An O atom (bonded to 3 In and 1 Zn; 3.17 Å from the defect) at an O vacancy with one H 4.4 Å away (charge -1; as H on metal; the missing O was bonded to 3 In; the metals nearest to the vacant site are In at 1.5 Å, In at 2.2 Å, Ga at 2.5 Å, In at 2.7 Å and In at 3.5 Å) in amorphous In-Ga-Zn oxide (In:Ga:Zn = 3:1:2) was studied in r2SCAN (remark: such values missed their lab check; a learned potential made the glass; it may ionize in a larger cell; metals trap two of the electrons, and in HSE06 such forms are almost never as stable as charge +1; includes a lasting rearrangement of the glass), where its electric quadrupole coupling constant C_Q of the O-17 nucleus equals -1.83 MHz and its quadrupolar asymmetry equals 0.48.
An O atom (bonded to 3 Ga; 3.94 Å from the defect) at interstitial H (charge +1; as a hydroxyl; nearest metals Ga at 2.5 Å, Ga at 2.6 Å, Ga at 2.6 Å, Ga at 3.1 Å and Ga at 3.2 Å) in non-crystalline In–Ga–Zn oxide with [In]:[Ga]:[Zn] = 1:4:1 was studied in r2SCAN (remark: such values missed their lab check; a learned potential made the glass), where its electric quadrupole coupling constant C_Q of the O-17 nucleus equals 4.71 MHz and its quadrupolar asymmetry equals 0.19.
An O atom (bonded to 3 Ga; 3.93 Å from the defect) at an O vacancy (charge 0; the missing O was bonded to 1 In and 2 Ga; nearest metals Ga at 1.5 Å, In at 1.9 Å, Ga at 2.4 Å, In at 3.2 Å and Ga at 3.6 Å) in amorphous indium-gallium oxide (1:2 In:Ga) was studied in r2SCAN (remark: such values missed their lab check; a learned potential made the glass), where its electric quadrupole coupling constant C_Q of the O-17 nucleus equals 5.62 MHz and its quadrupolar asymmetry equals 0.19.
Within r2SCAN, an O atom (bonded to 3 In and 1 Ga; 2.96 Å from the defect) at an O vacancy holding two H (charge +2; as one H on metal and a hydroxyl; the missing O was bonded to 3 In and 1 Ga; nearest metals In at 2.1 Å, In at 2.2 Å, Ga at 2.4 Å, In at 2.4 Å and Ga at 3.7 Å) in non-crystalline In–Ga–Zn oxide with [In]:[Ga]:[Zn] = 3:2:1 (remark: such values missed their lab check; a learned potential made the glass) is found to have an electric quadrupole coupling constant C_Q of the O-17 nucleus of -1.25 MHz and a quadrupolar asymmetry of 0.39.
Within HSE06 on r2SCAN geometries, an O atom (bonded to 4 Zn; 2.93 Å from the defect) at an O vacancy with one H 2.9 Å away (charge -1; as H on metal; the missing O was bonded to 1 Ga and 2 Zn; the metals nearest to the vacant site are Ga at 1.5 Å, Zn at 1.7 Å, Zn at 1.8 Å, Zn at 2.7 Å and Ga at 3.3 Å) in amorphous In-Ga-Zn oxide (In:Ga:Zn = 1:3:6) (remark: such values missed their lab check; a learned potential made the glass; metals trap two of the electrons, and in HSE06 such forms are almost never as stable as charge +1) is found to have an electric quadrupole coupling constant C_Q of the O-17 nucleus of 2.46 MHz.
Within HSE06 on r2SCAN geometries, an O atom (bonded to 1 Ga and 3 Zn; 3.04 Å from the defect) at an O vacancy (charge 0; the missing O was bonded to 1 Ga and 3 Zn; nearest metals Zn at 1.6 Å, Zn at 1.7 Å, Ga at 1.8 Å, Zn at 2.3 Å and Zn at 3.5 Å) in amorphous gallium-zinc oxide (1:2 Ga:Zn) (remark: such values missed their lab check; a learned potential made the glass) is found to have an electric quadrupole coupling constant C_Q of the O-17 nucleus of 3.71 MHz.
An O atom (bonded to 3 Ga; 2.16 Å from the defect) at an O vacancy holding one H (charge +1; as H on metal; the missing O was bonded to 3 Ga; nearest metals Ga at 1.8 Å, Ga at 1.8 Å, Ga at 2.0 Å, Zn at 2.9 Å and Ga at 3.0 Å) in amorphous gallium-zinc oxide (5:1 Ga:Zn) was studied in HSE06 on r2SCAN geometries (remark: such values missed their lab check; a learned potential made the glass), where its electric quadrupole coupling constant C_Q of the O-17 nucleus equals 5.18 MHz.
An O atom (bonded to 2 In and 2 Zn at 1.95 to 2.37 Å) in amorphous indium-zinc oxide (1:5 In:Zn) (defect-free, quenched sample 4) was studied in r2SCAN with semicore states (remark: such values missed their lab check; a learned potential made the glass), where its electric quadrupole coupling constant C_Q of the O-17 nucleus equals -2.15 MHz.
An O atom (bonded to 3 Zn; 2.86 Å from the defect) at interstitial H (charge +1; as a hydroxyl; nearest metals Ga at 2.5 Å, Zn at 2.6 Å, Zn at 2.9 Å, Zn at 2.9 Å and Zn at 3.0 Å) in amorphous Ga-Zn oxide (Ga:Zn = 1:5) was studied in LAK on r2SCAN geometries (remark: such values missed their lab check; a learned potential made the glass), where its electric quadrupole coupling constant C_Q of the O-17 nucleus equals 3.59 MHz.
Within LAK on r2SCAN geometries, an O atom (bonded to 1 In and 2 Ga at 1.86 to 2.17 Å) in amorphous indium-gallium oxide (2:1 In:Ga) (defect-free, quenched sample 8) (remark: such values missed their lab check; a learned potential made the glass; the sign means little, as η is near 1) is found to have an electric quadrupole coupling constant C_Q of the O-17 nucleus of -4.68 MHz.
An O atom (bonded to 3 In and 1 Zn; 2.58 Å from the defect) at interstitial H (charge +1; as a hydroxyl; nearest metals In at 2.4 Å, In at 2.6 Å, Zn at 2.8 Å, In at 2.8 Å and In at 2.8 Å) in amorphous indium-zinc oxide (5:1 In:Zn) was studied in r2SCAN (remark: such values missed their lab check; a learned potential made the glass), where its electric quadrupole coupling constant C_Q of the O-17 nucleus equals 3.02 MHz and its quadrupolar asymmetry equals 0.48.
Within LAK on r2SCAN geometries, an O atom (bonded to 3 Ga at 1.84 to 1.98 Å) (the lower in coupling of 2 such) in amorphous Ga2O3 (defect-free, quenched sample 5) (remark: such values missed their lab check; a learned potential made the glass) is found to have an electric quadrupole coupling constant C_Q of the O-17 nucleus of 4.52 MHz.
Within LAK on r2SCAN geometries, an O atom (bonded to 1 In and 3 Zn; 2.44 Å from the defect) at interstitial H (charge -1; as a hydroxyl; nearest metals Zn at 2.4 Å, Zn at 2.4 Å, Zn at 2.7 Å, Zn at 2.8 Å and Zn at 2.9 Å) in amorphous indium-zinc oxide (1:3 In:Zn) (remark: such values missed their lab check; a learned potential made the glass; it may ionize in a larger cell; metals trap two of the electrons, and in HSE06 such forms are almost never as stable as charge +1; includes a lasting rearrangement of the glass) is found to have an electric quadrupole coupling constant C_Q of the O-17 nucleus of -3.01 MHz.
Within r2SCAN with semicore states, an O atom (bonded to 4 In at 2.21 to 2.25 Å) in amorphous In2O3 (a-In2O3) (defect-free, quenched sample 7) (remark: such values missed their lab check; a learned potential made the glass) is found to have an electric quadrupole coupling constant C_Q of the O-17 nucleus of 2.29 MHz.
Within r2SCAN with semicore states, an O atom (bonded to 2 In and 2 Zn at 1.97 to 2.25 Å) (the higher in coupling of 2 such) in amorphous indium-zinc oxide (1:2 In:Zn) (defect-free, quenched sample 4) (remark: such values missed their lab check; a learned potential made the glass) is found to have an electric quadrupole coupling constant C_Q of the O-17 nucleus of -3.15 MHz.
An O atom (bonded to 1 In, 1 Ga and 1 Zn; 2.74 Å from the defect) (the higher in coupling of 2 such) at an O vacancy (charge +2; the missing O was bonded to 2 Ga and 1 Zn; nearest metals Ga at 2.0 Å, Zn at 2.2 Å, Ga at 2.2 Å, Ga at 2.9 Å and Ga at 2.9 Å) in non-crystalline In–Ga–Zn oxide with [In]:[Ga]:[Zn] = 1:3:2 was studied in r2SCAN (remark: such values missed their lab check; a learned potential made the glass), where its electric quadrupole coupling constant C_Q of the O-17 nucleus equals 6.37 MHz and its quadrupolar asymmetry equals 0.45.
An O atom (bonded to 1 In and 1 Ga at 1.79 to 2.06 Å) in amorphous In-Ga oxide (In:Ga = 1:5) (defect-free, quenched sample 4) was studied in LAK on r2SCAN geometries (remark: such values missed their lab check; a learned potential made the glass), where its electric quadrupole coupling constant C_Q of the O-17 nucleus equals 5.16 MHz.
Within HSE06 on r2SCAN geometries, an O atom (bonded to 3 In and 1 Ga; 2.95 Å from the defect) at interstitial H (charge +1; as a hydroxyl; nearest metals Ga at 2.2 Å, In at 2.6 Å, In at 2.6 Å, In at 2.7 Å and In at 2.7 Å) in amorphous indium-gallium oxide (3:1 In:Ga) (remark: such values missed their lab check; a learned potential made the glass) is found to have an electric quadrupole coupling constant C_Q of the O-17 nucleus of 3.34 MHz.
An O atom (bonded to 2 In and 2 Zn; 3.61 Å from the defect) at an O vacancy holding two H (charge 0; as two H on metals; the missing O was bonded to 3 In and 1 Zn; nearest metals In at 2.0 Å, In at 2.1 Å, Zn at 2.5 Å, In at 2.6 Å and Zn at 3.2 Å) in non-crystalline In–Ga–Zn oxide with [In]:[Ga]:[Zn] = 2:1:3 was studied in HSE06 on r2SCAN geometries (remark: such values missed their lab check; a learned potential made the glass), where its electric quadrupole coupling constant C_Q of the O-17 nucleus equals -1.71 MHz.
Within r2SCAN, an O atom (bonded to 2 Ga and 2 Zn; to 1 Ga and 3 Zn without the defect; 3.33 Å from the defect) at interstitial H (charge +1; as a hydroxyl; nearest metals Zn at 2.5 Å, Ga at 2.5 Å, Ga at 2.5 Å, Ga at 2.6 Å and Zn at 2.8 Å) in amorphous gallium-zinc oxide (1:1 Ga:Zn) (remark: such values missed their lab check; a learned potential made the glass; includes a lasting rearrangement of the glass) is found to have an electric quadrupole coupling constant C_Q of the O-17 nucleus of 2.95 MHz and a quadrupolar asymmetry of 0.41.
Within LAK on r2SCAN geometries, an O atom (bonded to 2 In and 1 Zn; 2.97 Å from the defect) at an O vacancy (charge 0; the missing O was bonded to 2 Ga and 1 Zn; nearest metals Ga at 0.9 Å, Ga at 2.0 Å, Zn at 2.2 Å, Zn at 2.9 Å and Ga at 3.2 Å) in non-crystalline In–Ga–Zn oxide with [In]:[Ga]:[Zn] = 2:3:1 (remark: such values missed their lab check; a learned potential made the glass; includes a lasting rearrangement of the glass) is found to have an electric quadrupole coupling constant C_Q of the O-17 nucleus of 5.55 MHz.
An O atom (bonded to 1 In and 2 Ga; 3.11 Å from the defect) at an O vacancy (charge +2; the missing O was bonded to 1 In and 2 Ga; nearest metals Ga at 2.2 Å, Ga at 2.3 Å, In at 2.5 Å, Ga at 2.8 Å and Ga at 3.6 Å) in amorphous In-Ga oxide (In:Ga = 1:1) was studied in r2SCAN (remark: such values missed their lab check; a learned potential made the glass), where its electric quadrupole coupling constant C_Q of the O-17 nucleus equals 4.11 MHz and its quadrupolar asymmetry equals 0.43.
An O atom (of a hydroxyl; neighbours Zn at 2.10 Å (which has 5 O), In at 2.21 Å (4 O), In at 2.30 Å (6 O); H at 0.968 Å; 0.97 Å from the defect) at interstitial H (charge -1; as a hydroxyl; nearest metals Zn at 2.4 Å, Zn at 2.7 Å, In at 2.7 Å, In at 2.9 Å and In at 2.9 Å) in non-crystalline In–Ga–Zn oxide with [In]:[Ga]:[Zn] = 3:1:1 was studied in LAK on r2SCAN geometries (remark: such values missed their lab check; a learned potential made the glass; metals trap two of the electrons, and in HSE06 such forms are almost never as stable as charge +1; includes a lasting rearrangement of the glass), where its electric quadrupole coupling constant C_Q of the O-17 nucleus equals -6.59 MHz and its quadrupolar asymmetry equals 0.23.
An O atom (bonded to 1 In and 3 Zn; 3.92 Å from the defect) at an O vacancy holding two H (charge +2; as one H on metal and a hydroxyl; the missing O was bonded to 3 In and 1 Zn; nearest metals Zn at 1.8 Å, In at 2.2 Å, In at 2.3 Å, In at 2.8 Å and In at 3.0 Å) in amorphous indium-zinc oxide (1:1 In:Zn) was studied in r2SCAN (remark: such values missed their lab check; a learned potential made the glass), where its electric quadrupole coupling constant C_Q of the O-17 nucleus equals -2.85 MHz and its quadrupolar asymmetry equals 0.45.